Computed values

- Mg3N2 [P63/mmc], +1% biaxial strain in the (0001) plane: SCAN+rVV10 E_strained − E_unstrained 2.174 meV per atom, average in-plane stress (tensile positive) 2.914 GPa
- TaZn2 [I4/mmm]: DFT-PBEsol B0 147 GPa
- GaLiPtZr [F-43m], +3% isotropic strain within the (001) plane: DFT-r2SCAN density ρ 9.355 g/cm3, average nearest-neighbor distance 2.758 Å, shortest Zr–neighbor distance in the first coordination shell 2.758 Å, longest Zr–neighbour distance in the first coordination sphere 2.758 Å, relative change in the (001) interplanar spacing -3.204 %
- Hf2PdSi2 [Immm], under 3 GPa: HSEsol theoretical electronic band gap 0.00 eV